* HfSSe in P3m1, neutral V$_{Se}$ center, 27 atoms per supercell: PBE+D3(BJ) mean outward relaxation of the nearest neighbours around the defect 0.296 Å, maximum atomic displacement in the host lattice 0.297 Å
* Li3N in P6/mmm, neutral Li vacancy (6-fold site), 32-atom cell: DFT-PBEsol mean outward relaxation of the nearest neighbours around the defect -0.211 Å, maximum atomic displacement in the host lattice 0.537 Å
* normal spinel Mg$_{2}$SnO$_{4}$, neutral V$_{Mg}$ center, 28 atoms per supercell: DFT-PBEsol mean outward relaxation of the nearest neighbours around the defect 0.164 Å, maximum atomic displacement in the host lattice 0.198 Å
* MgCdZn$_{2}$O$_{4}$ in P3m1, neutral V$_{O}$ center (next to 1 Mg and 3 Zn), 32 atoms per supercell: DFT-PBEsol mean outward relaxation of the nearest neighbours around the defect -0.076 Å, maximum atomic displacement in the host lattice 0.098 Å